Calculations on an O atom (bonded to 3 In and 1 Ga; to 3 In without the defect; 3.12 Å from the defect) at an O vacancy holding one H (charge -1; as H on metal; the missing O was bonded to 3 In and 1 Ga; nearest metals Ga at 1.6 Å, In at 2.2 Å, In at 2.4 Å, In at 2.5 Å and Ga at 3.4 Å) in amorphous mixed oxide of indium, gallium and zinc in the atomic proportions 2:1:2 with LAK on r2SCAN geometries (remark: such values missed their lab check; a learned potential made the glass; it may ionize in a larger cell; metals trap two of the electrons, and in HSE06 such forms are almost never as stable as charge +1; includes a lasting rearrangement of the glass) yield a nuclear quadrupole coupling constant C_Q of ¹⁷O of 3.35 MHz.
Calculations on a single Na impurity in phosphosilicate glass at 1 P : 8 Si (net charge +1, Fermi energy at midgap, cell average over ground-state sites) with HSE06 on r2SCAN geometries (remark: not checked against measurements; the glass is a bond-switching model) yield an insertion energy relative to an isolated Na atom of -3.25 eV.
Calculations on Nb-doped SnO2 (P42/mnm, 6.25% of Sn sites substituted, 1.7×10²¹ cm⁻³) (neutral dopants on a regular lattice, r2SCAN cell of the dopant-free crystal, SOC off) with TASK on r2SCAN geometries (remark: not checked against measurements; dopant states pin the Fermi level, so the carrier count is an estimate) yield a fraction of the conduction band edge state on niobium of 6.2 % and a CB edge exchange splitting (minority spin minus majority spin) of 0.056 eV.
With transition-state theory on rev-vdW-DF2//r2SCAN+rVV10, we obtain for the reaction C6H6N* + H2O → aniline + OH* at a full inhibitor layer of aniline (bound by aniline → C6H6N* + ½ H2; 1.9 per nm²) on clean ruthenium (0001) surface (1.57 nm² supercell, gas pressure 10 Pa) (remark: r2SCAN+rVV10 missed its lab check on layers' densities and losses; the loss may only thin the layer) a log10 of the net rate per site in s⁻¹ at 150 °C, ignoring competing reactions of -15.1, a log10 of the net rate per site in s⁻¹ at 250 °C, ignoring competing reactions of -10.7, a log10 of the net rate per site in s⁻¹ at 350 °C, ignoring competing reactions of -7.7 and a log10 of the net rate per site in s⁻¹ at 450 °C, ignoring competing reactions of -5.6.